{"formula": "ordered In₀.₂Al₀.₈Sb", "sg": "#160", "xc": "r2SCAN meta-GGA", "remark": "without LO-TO splitting", "ω_max(Γ) [1/cm]": 328}
{"formula": "MgCd3Se3Te", "sg": "P3m1", "xc": "MACE-MPA-0 (machine-learned potential)", "remark": "without LO-TO splitting", "ω_max(Γ) [1/cm]": 268}
{"formula": "Ta₂RuCN₂", "sg": "#6", "xc": "PET-OMAD-S (machine-learned potential)", "remark": "without LO-TO splitting", "ω_max(Γ) [1/cm]": 712}
{"formula": "SnIn2Se2Te2", "sg": "R3m", "xc": "rVV10", "remark": "without LO-TO splitting", "ω_max(Γ) [1/cm]": 164}
{"formula": "BeZn₃O₄", "sg": "#121", "xc": "HSE06 hybrid DFT", "remark": "without LO-TO splitting", "ω_max(Γ) [1/cm]": 667}
{"formula": "AuIn₂AsTe₂", "sg": "#119", "xc": "LDA+SOC", "remark": "without LO-TO splitting", "ω_max(Γ) [1/cm]": 207}
{"formula": "Mo₂TiSi₃", "sg": "#38", "case": "-0.75% strain applied along the [010] axis", "xc": "HSE06 hybrid DFT", "remark": "without LO-TO splitting", "ω_max(Γ) [1/cm]": 409}
{"formula": "SnGe2Si5", "sg": "P3m1", "xc": "HSE06 hybrid DFT", "remark": "without LO-TO splitting", "ω_max(Γ) [1/cm]": 491}
{"formula": "CaFeO₂", "sg": "#123", "xc": "MACE-MPA-0 (machine-learned potential)", "remark": "without LO-TO splitting", "ω_max(Γ) [1/cm]": 436}
{"formula": "Tl2VF6", "sg": "Fm-3m", "case": "+1.6% uniaxial strain along [111]", "xc": "DFT (PBEsol)", "remark": "without LO-TO splitting", "ω_max(Γ) [1/cm]": 580}
{"formula": "RuSi", "sg": "#62", "xc": "r2SCAN meta-GGA", "remark": "without LO-TO splitting", "ω_max(Γ) [1/cm]": 428}
{"formula": "Ti₃RuAg₄", "sg": "#123", "xc": "DFT (PBEsol)", "remark": "without LO-TO splitting", "ω_max(Γ) [1/cm]": 267}
{"formula": "Nb₃WS₈", "sg": "#160", "xc": "r²SCAN+D3(BJ)", "remark": "without LO-TO splitting", "ω_max(Γ) [1/cm]": 404}
{"formula": "Ir₂In₃", "sg": "#164", "xc": "HSE06 hybrid DFT", "remark": "without LO-TO splitting", "ω_max(Γ) [1/cm]": 198}
{"formula": "CsRb₂Bi", "sg": "#225", "xc": "HSE06 hybrid DFT", "remark": "without LO-TO splitting", "ω_max(Γ) [1/cm]": 70}
{"formula": "Zn₂CdHgS₃Se", "sg": "#38", "case": "+0.75% biaxial strain parallel to (100)", "xc": "r2SCAN meta-GGA", "remark": "without LO-TO splitting", "ω_max(Γ) [1/cm]": 296}
{"formula": "ordered Mg₀.₂Hg₀.₈S", "sg": "#160", "xc": "DFT (PBEsol)", "remark": "without LO-TO splitting", "ω_max(Γ) [1/cm]": 346}
{"formula": "Na₂AlGaTe₄", "sg": "#121", "xc": "r2SCAN meta-GGA", "remark": "without LO-TO splitting", "ω_max(Γ) [1/cm]": 319}
{"formula": "ZrSnS₃Te", "sg": "#156", "xc": "r²SCAN+D3(BJ)", "remark": "without LO-TO splitting", "ω_max(Γ) [1/cm]": 325}
{"formula": "Nb5Cr", "sg": "Cmmm", "case": "at 15 GPa", "xc": "r2SCAN meta-GGA", "remark": "without LO-TO splitting", "ω_max(Γ) [1/cm]": 271}
{"formula": "Ba2HfFeO6", "sg": "Fm-3m", "xc": "BEEF-vdW", "remark": "without LO-TO splitting", "ω_max(Γ) [1/cm]": 692}
{"formula": "Ta₂W₄Ti", "sg": "#166", "xc": "r2SCAN meta-GGA", "remark": "without LO-TO splitting", "ω_max(Γ) [1/cm]": 275}
{"formula": "LiFeF₆", "sg": "#148", "xc": "DFT-LDA", "remark": "without LO-TO splitting", "ω_max(Γ) [1/cm]": 686}
{"formula": "SrBiAsO6", "sg": "P312", "case": "-2.4% biaxial strain in the (0001) plane", "xc": "HSE06 hybrid DFT", "remark": "without LO-TO splitting", "ω_max(Γ) [1/cm]": 702}
{"formula": "KNO3", "sg": "R3m", "xc": "DFT (PBEsol)", "remark": "without LO-TO splitting", "ω_max(Γ) [1/cm]": 1381}
{"formula": "CaO₂", "sg": "#71", "xc": "r2SCAN meta-GGA", "remark": "without LO-TO splitting", "ω_max(Γ) [1/cm]": 903}
{"formula": "ZrIrAgIn", "sg": "#216", "case": "cell parameters taken from ZrIrCuIn", "xc": "HSE06 hybrid DFT", "remark": "without LO-TO splitting", "ω_max(Γ) [1/cm]": 204}
{"formula": "ordered Mg₀.₂Zn₀.₈Se", "sg": "#82", "xc": "DFT-LDA", "remark": "without LO-TO splitting", "ω_max(Γ) [1/cm]": 299}
{"formula": "MgHgTe2", "sg": "C2/m", "xc": "MACE-MPA-0 (machine-learned potential)", "remark": "without LO-TO splitting", "ω_max(Γ) [1/cm]": 208}
{"formula": "TaRuCo", "sg": "#194", "case": "+3% strain along [0001], no Poisson relaxation", "xc": "r2SCAN meta-GGA", "remark": "without LO-TO splitting", "ω_max(Γ) [1/cm]": 251}
{"formula": "ScPtGa", "sg": "P-62m", "xc": "PET-MAD-S 1.6 (machine-learned potential)", "remark": "without LO-TO splitting", "ω_max(Γ) [1/cm]": 253}
{"formula": "Li2CrO2", "sg": "P-3m1", "xc": "HSE06 hybrid DFT", "remark": "not the ground state; without LO-TO splitting", "ω_max(Γ) [1/cm]": 833}